- amorphous In-Zn oxide (In:Zn = 1:1), O atom (bonded to 3 In and 1 Zn at 1.94 to 2.55 Å), defect-free, quenched sample 5: r²SCAN with semicore states (remark: such values missed their lab check; a learned potential made the glass) ¹⁷O quadrupole coupling constant (C_Q) -1.38 MHz
- amorphous mixed oxide of indium, gallium and zinc in the atomic proportions 2:1:3, O atom (bonded to 3 In and 1 Zn at 2.02 to 2.39 Å), defect-free, quenched sample 5: LAK on r²SCAN geometries (remark: such values missed their lab check; a learned potential made the glass) ¹⁷O quadrupole coupling constant (C_Q) 2.71 MHz
- amorphous In-Ga mixed oxide with a molar In-to-Ga ratio of 2:1, O atom (bonded to 1 In and 2 Ga at 1.84 to 2.20 Å), defect-free, quenched sample 6: LAK on r²SCAN geometries (remark: such values missed their lab check; a learned potential made the glass) ¹⁷O quadrupole coupling constant (C_Q) 5.25 MHz
- amorphous In-Ga-Zn oxide (In:Ga:Zn = 3:2:1), O atom (bonded to 3 In and 1 Ga; 3.70 Å from the defect) at interstitial H (charge +1; as a hydroxyl; nearest metals Ga at 2.5 Å, In at 2.6 Å, Ga at 2.6 Å, In at 2.7 Å and In at 2.8 Å): DFT (r2SCAN) (remark: such values missed their lab check; a learned potential made the glass) ¹⁷O quadrupole coupling constant (C_Q) 1.57 MHz, electric-field-gradient (EFG) asymmetry η 0.88
- amorphous Ga-Zn mixed oxide with a molar Ga-to-Zn ratio of 1:5, O atom (bonded to 1 Ga and 3 Zn; 3.34 Å from the defect) at interstitial H (charge -1; as a hydroxyl; nearest metals Zn at 2.5 Å, Zn at 2.5 Å, Zn at 2.8 Å, Zn at 2.9 Å and Ga at 3.0 Å): DFT (r2SCAN) (remark: such values missed their lab check; a learned potential made the glass; metals trap two of the electrons, and in HSE06 such forms are almost never as stable as charge +1; includes a lasting rearrangement of the glass) ¹⁷O quadrupole coupling constant (C_Q) 3.48 MHz, electric-field-gradient (EFG) asymmetry η 0.74
- amorphous In-Zn oxide (In:Zn = 5:1), O atom (bonded to 3 In; 3.40 Å from the defect) at an O vacancy with one H 3.7 Å away (charge -1; as H on metal; the missing O was bonded to 3 In; the metals nearest to the vacant site are In at 1.9 Å, In at 2.0 Å, In at 2.4 Å, In at 2.7 Å and Zn at 4.0 Å): LAK on r²SCAN geometries (remark: such values missed their lab check; a learned potential made the glass; the structure isn't a minimum in HSE06; it may ionize in a larger cell; metals trap two of the electrons, and in HSE06 such forms are almost never as stable as charge +1) ¹⁷O quadrupole coupling constant (C_Q) 5.67 MHz
- amorphous InGaZnO4 generated with a cooling rate of 3 K/ps, O atom (bonded to 1 In, 1 Ga and 2 Zn at 1.85 to 2.25 Å), defect-free, quenched sample 6: LAK on r²SCAN geometries (remark: such values missed their lab check; a learned potential made the glass) ¹⁷O quadrupole coupling constant (C_Q) 2.36 MHz
- amorphous In-Zn mixed oxide with a molar In-to-Zn ratio of 1:2, O atom (bonded to 2 In and 2 Zn at 2.02 to 2.46 Å), defect-free, quenched sample 5: r²SCAN with semicore states (remark: such values missed their lab check; a learned potential made the glass) ¹⁷O quadrupole coupling constant (C_Q) -2.28 MHz
- amorphous In-Ga-Zn oxide (In:Ga:Zn = 2:3:1), O atom (bonded to 3 In and 1 Ga; 3.52 Å from the defect) at an O vacancy holding one H (charge -1; as H on metal; the missing O was bonded to 1 In and 2 Ga; nearest metals In at 1.8 Å, Ga at 1.8 Å, Ga at 2.4 Å, Zn at 2.8 Å and In at 2.9 Å): DFT (r2SCAN) (remark: such values missed their lab check; a learned potential made the glass; metals trap two of the electrons, and in HSE06 such forms are almost never as stable as charge +1) ¹⁷O quadrupole coupling constant (C_Q) 2.69 MHz, electric-field-gradient (EFG) asymmetry η 0.79
- amorphous mixed oxide of indium, gallium and zinc in the atomic proportions 1:2:1, O atom (bonded to 1 In and 2 Ga; 3.68 Å from the defect) at an O vacancy holding one H (charge +1; as H on metal; the missing O was bonded to 1 In and 2 Ga; nearest metals Ga at 1.8 Å, Ga at 2.2 Å, In at 3.3 Å, In at 3.4 Å and Ga at 3.5 Å): HSE06 on r²SCAN geometries (remark: such values missed their lab check; a learned potential made the glass) ¹⁷O quadrupole coupling constant (C_Q) 5.64 MHz
- amorphous Ga-Zn mixed oxide with a molar Ga-to-Zn ratio of 1:1, O atom (bonded to 1 Ga and 3 Zn; 3.34 Å from the defect) (the higher in coupling of 2 such) at interstitial H (charge -1; as a hydroxyl; nearest metals Zn at 2.4 Å, Ga at 2.4 Å, Zn at 2.4 Å, Zn at 2.6 Å and Ga at 3.2 Å): LAK on r²SCAN geometries (remark: such values missed their lab check; a learned potential made the glass; metals trap two of the electrons; includes a lasting rearrangement of the glass; the sign means little, as η is near 1) ¹⁷O quadrupole coupling constant (C_Q) -1.87 MHz
- amorphous In-Ga-Zn oxide (In:Ga:Zn = 3:1:1), O atom (bonded to 3 In and 1 Zn; 3.59 Å from the defect) at an O vacancy with one H 2.9 Å away (charge -1; as H on metal; the missing O was bonded to 2 In, 1 Ga and 1 Zn; the metals nearest to the vacant site are In at 1.4 Å, Ga at 1.7 Å, In at 2.5 Å, Zn at 2.5 Å and In at 3.6 Å): DFT (r2SCAN) (remark: such values missed their lab check; a learned potential made the glass; metals trap two of the electrons, and in HSE06 such forms are almost never as stable as charge +1; the sign means little, as η is near 1) ¹⁷O quadrupole coupling constant (C_Q) 2.67 MHz, electric-field-gradient (EFG) asymmetry η 0.94
- amorphous mixed oxide of indium, gallium and zinc in the atomic proportions 10:1:1, O atom (bonded to 4 In; 3.06 Å from the defect) at an O vacancy (charge 0; the missing O was bonded to 3 In; nearest metals In at 2.1 Å, In at 2.2 Å, In at 2.8 Å, In at 3.6 Å and In at 3.6 Å): LAK on r²SCAN geometries (remark: such values missed their lab check; a learned potential made the glass; it may ionize in a larger cell; includes a lasting rearrangement of the glass) ¹⁷O quadrupole coupling constant (C_Q) 2.90 MHz
- amorphous In-Ga-Zn oxide (In:Ga:Zn = 2:1:2), O atom (bonded to 1 In and 2 Ga; 2.79 Å from the defect) at interstitial H (charge -1; as a hydroxyl; nearest metals Ga at 2.3 Å, Ga at 2.5 Å, Ga at 2.6 Å, Zn at 2.6 Å and In at 2.6 Å): LAK on r²SCAN geometries (remark: such values missed their lab check; a learned potential made the glass; metals trap two of the electrons, and in HSE06 such forms are almost never as stable as charge +1; includes a lasting rearrangement of the glass) ¹⁷O quadrupole coupling constant (C_Q) 5.39 MHz
- amorphous Ga2O3, O atom (bonded to 3 Ga; 3.15 Å from the defect) at interstitial H (charge +1; as a hydroxyl; nearest metals Ga at 2.4 Å, Ga at 2.5 Å, Ga at 3.0 Å, Ga at 3.1 Å and Ga at 3.2 Å): LAK on r²SCAN geometries (remark: such values missed their lab check; a learned potential made the glass) ¹⁷O quadrupole coupling constant (C_Q) 4.31 MHz
- amorphous In-Ga oxide (In:Ga = 3:1), O atom (bonded to 3 In and 1 Ga at 1.89 to 2.28 Å), defect-free, quenched sample 5: r²SCAN with semicore states (remark: such values missed their lab check; a learned potential made the glass) ¹⁷O quadrupole coupling constant (C_Q) 1.66 MHz